Computed values

Within LDA, FeLiS2 (P-3m1) is found to have a net magnetization of 0.2 μB/atom.
vanadium(III) oxyfluoride (R-3m) was studied in r²SCAN, where its net magnetization equals 0.7 μB/atom.
AsBrMnNi (P3m1) (at p = 8 GPa) was studied in GGA-PBEsol, where its net magnetization equals 0.7 μB/atom.
vanadium pentasulfide (Cmmm) (at p = 1.5 GPa) was studied in TPSS, where its net magnetization equals 0.1 μB/atom.